Simulation summary

We ran r2SCAN+rVV10 on a free-standing (110) film of 7 cation layers cut from cubic (Fm-3m) ZrO2 (bare, held to its symmetry) (remark: not checked against measurements; keeps its phase only while its symmetry is held) and found that its mean cation–anion bond length in cation layer 1 (numbered from the surface, average of the two faces) is 2.118 Å, its mean cation–anion bond length in cation layer 2 (numbered from the surface, average of the two faces) is 2.194 Å, its mean cation–anion bond length in cation layer 3 (numbered from the surface, average of the two faces) is 2.198 Å and its mean cation–anion bond length in cation layer 4 (numbered from the surface, average of the two faces) is 2.203 Å.

We ran r2SCAN+rVV10 on a free-standing Hf₀.₅Zr₀.₅O₂ slab (parent phase: monoclinic P21/c, orientation: (1̄11), cation layers: 5) (44 Å² in-plane cell with alternate Hf and Zr layers, 1 O replaced by 1 × 2 Cl at each of the two surfaces) (remark: not checked against measurements) and found that its bond length averaged over cation layer 1 counting inward from the surface with the higher vacuum level E_vac is 2.181 Å, its bond length averaged over cation layer 2 counting inward from the surface with the higher vacuum level E_vac is 2.133 Å, its bond length averaged over cation layer 3 counting inward from the surface with the higher vacuum level E_vac is 2.133 Å, its bond length averaged over cation layer 4 counting inward from the surface with the higher vacuum level E_vac is 2.134 Å and its bond length averaged over cation layer 5 counting inward from the surface with the higher vacuum level E_vac is 2.175 Å.

We ran r2SCAN+rVV10 on a free-standing (010) slab of antipolar orthorhombic (Pbca) HfO₂ with 6 cation layers (indexed with a = 10.0 Å, b = 5.2 Å, c = 5.0 Å, clean slab biaxially strained by +3%) (remark: not checked against measurements) and found that its mean cation–anion bond length in cation layer 1 (numbered from the surface, average of the two faces) is 2.046 Å, its mean cation–anion bond length in cation layer 2 (numbered from the surface, average of the two faces) is 2.132 Å and its mean cation–anion bond length in cation layer 3 (numbered from the surface, average of the two faces) is 2.148 Å.

When an unsupported orthorhombic TiO₂(110) film (α-PbO₂ type, Pbcn, 5 cation layers) (indices in the a, b, c = 4.5, 5.5, 4.9 Å setting, adsorbate-free) is calculated with r2SCAN+rVV10 (remark: not checked against measurements), the mean cation–anion bond length in cation layer 1 (numbered from the surface, average of the two faces) is 1.909 Å, the mean cation–anion bond length in cation layer 2 (numbered from the surface, average of the two faces) is 1.940 Å and the mean cation–anion bond length in cation layer 3 (numbered from the surface, average of the two faces) is 1.942 Å.

When a free-standing (100) film of 6 cation layers cut from rock salt (Fm-3m) AlN (bare) is calculated with r2SCAN+rVV10 (remark: not checked against measurements), the mean cation–anion bond length in cation layer 1 (numbered from the surface, average of the two faces) is 2.011 Å, the mean cation–anion bond length in cation layer 2 (numbered from the surface, average of the two faces) is 2.021 Å and the mean cation–anion bond length in cation layer 3 (numbered from the surface, average of the two faces) is 2.014 Å.

When C2/m β-Ga₂O₃ as a free-standing (100) film of 6 cation layers (indexed with a = 12.2 Å, b = 3.0 Å, c = 5.8 Å, clean slab biaxially strained by +2%) is calculated with r2SCAN+rVV10 (remark: not checked against measurements), the mean cation–anion bond length in cation layer 1 (numbered from the surface, average of the two faces) is 1.934 Å, the mean cation–anion bond length in cation layer 2 (numbered from the surface, average of the two faces) is 1.939 Å and the mean cation–anion bond length in cation layer 3 (numbered from the surface, average of the two faces) is 1.940 Å.

We ran r2SCAN+rVV10 on a free-standing (01-12) film of 6 cation layers cut from α (corundum, R-3c) Al2O3 (indexed on a 4.8 × 4.8 × 13.0 Å cell, bare) (remark: not checked against measurements) and found that its mean cation–anion bond length in cation layer 1 (numbered from the surface, average of the two faces) is 1.853 Å, its mean cation–anion bond length in cation layer 2 (numbered from the surface, average of the two faces) is 1.912 Å and its mean cation–anion bond length in cation layer 3 (numbered from the surface, average of the two faces) is 1.891 Å.

When a free-standing (001) film of 4 cation layers cut from α-PbO2-type (Pbcn) GeO2 (indexed on a 4.3 × 5.3 × 4.8 Å cell, bare) is calculated with r2SCAN+rVV10 (remark: not checked against measurements; it may have no barrier to the lower form; only metastable), the mean cation–anion bond length in cation layer 1 (numbered from the surface, average of the two faces) is 1.807 Å and the mean cation–anion bond length in cation layer 2 (numbered from the surface, average of the two faces) is 1.887 Å.

We ran r2SCAN+rVV10 on a free-standing (11-20) film of 10 cation layers cut from wurtzite (P63mc) ZnO (with 1 × (O replaced by NH) on each face per 29 Å² cell) (remark: not checked against measurements) and found that its mean cation–anion bond length in cation layer 1 (numbered from the surface, average of the two faces) is 1.905 Å, its mean cation–anion bond length in cation layer 2 (numbered from the surface, average of the two faces) is 1.974 Å, its mean cation–anion bond length in cation layer 3 (numbered from the surface, average of the two faces) is 1.970 Å, its mean cation–anion bond length in cation layer 4 (numbered from the surface, average of the two faces) is 1.970 Å and its mean cation–anion bond length in cation layer 5 (numbered from the surface, average of the two faces) is 1.969 Å.